[rev-vdW-DF2] rhombohedral BiScS3 [R3c]: density = 4.90 g/cm³, energy above competing phases = 42 meV/atom
[r2SCAN+U] Ho3VO6 [R-3] (remark: 4f moments left out; the magnetic order is undecided): largest atomic moment = 1.59 μB, magnetisation = 0.00 T, lead of parallel spins over the best other order = 0.0 meV per magnetic atom
[PBEsol] hexagonal La2NiP2 [P63/mmc], wavelength: 633, thickness: 10: least plasma energy over polarisations = 1.36 eV, ratio of the second-greatest to the greatest of the three principal plasma energies = 1, reflectance at 633 nm = 45 %, plasmonic quality −ε1/ε2 at 633 nm = 0.00, lightness L* = 68, redness a* = 5
[r2SCAN] cubic Ho3Cu3Sb4 [I-43d] (remark: 4f moments left out): net magnetic moment = 0.0 μB/atom
[r2SCAN, harmonic] triclinic Ni7PtSi8 [P-1]: top of the phonon spectrum by r2SCAN = 434 cm⁻¹, lowest phonon among the waves that double the cell (negative if imaginary) by r2SCAN = 69 cm⁻¹, ratio of the lowest phonon gap's upper edge to its lower by r2SCAN (1 if there is no gap) = 1.03
[r2SCAN+rVV10] rhombohedral Pb7SeBr12 [R-3]: shear modulus = 5 GPa, Young's modulus = 14 GPa
[r2SCAN] trigonal Zr6Tc5Au [P-3m1], (01-14) slab: work function = 4.2 eV
[AMSET without the carriers' screening of phonons (r2SCAN's bands fitted to HSE06's, with spin-orbit coupling)] orthorhombic InSbS3 [Pnma]: share of polar phonons in the pure crystal's scattering of holes at 900 K = 93 %, ratio of the best axis's peak power factor with holes at 900 K by AMSET to the worst axis's at that doping = 2.9, peak power factor with holes at 900 K by AMSET along the best axis = 9.9 μW/(cm K²), conductivity with 10¹⁹ holes per cm³ at 900 K by AMSET = 2 S/cm, mobility with 10¹⁹ holes per cm³ at 900 K by AMSET = 1 cm²/(V s)
[r2SCAN] hexagonal ordered Sr0.5Ca0.5P [P-62m], (10-10) slab: surface energy = 1.0 J/m2
[HSE06] orthorhombic Ba3WN4 [Pbca]: calculated least direct gap = 2.93 eV, density = 6.23 g/cm³, energy above competing phases = -193 meV/atom
[a device simulation on DFT inputs] trigonal ordered Ge0.5Si0.5O2 [P3121], wavelength: 193, thickness: 2000, diameter: 80, bias: 5, gap: HSE06, bands: semilocal, hole mobility: 0.7, shift: -0.81 (remark: with an input set by hand): mobility of holes in the photodiode = 0.7 cm²/(V s)
[r2SCAN] tetragonal MnCo2Al4 [P4/mmm]: formation energy = -0.4 eV/atom
[r2SCAN] tetragonal Nb5AlSn2 [I4/mcm], (411) slab: work function = 4.2 eV
[Meep, on r2SCAN] tetragonal TbSnTe [P4/nmm]: wire-grid extinction ratio at 193 nm = 16.8 dB, wire-grid transmittance at 193 nm = 30 %
[Boltzmann equation in r2SCAN] Cu2ZnSiTeS3 [Cm]: share of the lattice thermal conductivity that is tunnelling between modes at 300 K by the Boltzmann equation in r2SCAN = 1.70 %, ratio of the best direction's lattice thermal conductivity to the worst's at 300 K by the Boltzmann equation in r2SCAN = 1.28, lattice thermal conductivity in its worst direction at 300 K by the Boltzmann equation in r2SCAN = 5.10 W/(m K), mean width of the phonons, as a share of their frequency, in r2SCAN at 300 K = 2.9 %, mean lattice thermal conductivity at 300 K by the Boltzmann equation in r2SCAN = 5.68 W/(m K)
[Boltzmann equation in r2SCAN, with Hg's mass set to 24.3] tetragonal ordered Mg0.5Hg0.5SiAs2 [I-4], temperature: 300, grain: 50, mass of: Hg, mass: 24.3: share of the lattice thermal conductivity that is tunnelling between modes at 300 K by the Boltzmann equation in r2SCAN, with one element's mass changed = 0.92 %, share of the heat-carrying phonons' scattering that is by four-phonon collisions at 300 K by the Boltzmann equation in r2SCAN, with one element's mass changed = 20.6 %, free path beyond which half of the heat is carried at 300 K by the Boltzmann equation in r2SCAN, with one element's mass changed = 115.6 nm, lattice thermal conductivity along a at 300 K by the Boltzmann equation in r2SCAN, with one element's mass changed = 9.75 W/(m K), lattice thermal conductivity along b at 300 K by the Boltzmann equation in r2SCAN, with one element's mass changed = 9.75 W/(m K), lattice thermal conductivity along c at 300 K by the Boltzmann equation in r2SCAN, with one element's mass changed = 8.11 W/(m K)
[r2SCAN] orthorhombic HgTl5Te2 [Pbam]: net magnetic moment = 0.0 μB/atom
[r2SCAN+rVV10] tetragonal RbAg2Te2 [I4/mmm]: formation energy = -0.5 eV/atom
[derived from AMSET without the carriers' screening of phonons (r2SCAN's bands fitted to HSE06's, with spin-orbit coupling), and from the phonons' Boltzmann equation (r2SCAN+rVV10)] orthorhombic CaB2C6 [Fmm2]: peak figure of merit with electrons at 300 K for the calculated lattice = 0.0069
[HSE06] rhombohedral HgGa4As4Se [R3m]: lattice thermal conductivity along a at 300 K by the Boltzmann equation in HSE06 = 7.46 W/(m K), lattice thermal conductivity along b at 300 K by the Boltzmann equation in HSE06 = 7.46 W/(m K), lattice thermal conductivity along c at 300 K by the Boltzmann equation in HSE06 = 2.31 W/(m K), free path beyond which half of the heat is carried at 300 K by the Boltzmann equation in HSE06 = 28.6 nm, mean lattice thermal conductivity with one isotope of each element at 300 K by the Boltzmann equation in HSE06 = 5.83 W/(m K), share of the heat-carrying phonons' scattering that is by four-phonon collisions at 300 K by the Boltzmann equation in HSE06 = 17.4 %
[r2SCAN] orthorhombic Ti3Cu4Ga4 [Immm], spin-orbit: if heavy: phonon-limited resistivity at 300 K along the best direction in r2SCAN, with any correction for spin-orbit coupling = 29.94 μΩ cm, ratio of the highest to the lowest resistivity by direction in r2SCAN, with any correction for spin-orbit coupling = 1.57, phonon-limited resistivity at 77 K by Ziman's formula in r2SCAN, with any correction for spin-orbit coupling = 6.44 μΩ cm, rise of the phonon-limited resistivity with temperature at 300 K in r2SCAN, with any correction for spin-orbit coupling = 0.358 % per K, Drude lifetime of the electrons at 300 K = 16.2 fs, plasma energy in r2SCAN = 2.84 eV
[r2SCAN] Mo4FeB3 [I4/mcm], (103) surface: surface energy = 3.4 J/m2
[r2SCAN] tetragonal Pd8GaSn2 [P4/mmm], (112) slab: work function = 4.6 eV
[r2SCAN with independent particles and HSE06's gap] orthorhombic BaSi6ON8 [Imm2], gap: HSE06, wavelength: 589, thickness: 500: spread of the onset of absorption between polarisations = 0.39 eV, absorption coefficient at 589 nm = 0.00 per μm, limiting solar efficiency of a film 500 nm thick = 0.0 %, electronic permittivity by independent particles = 3.79, Abbe number = 45.8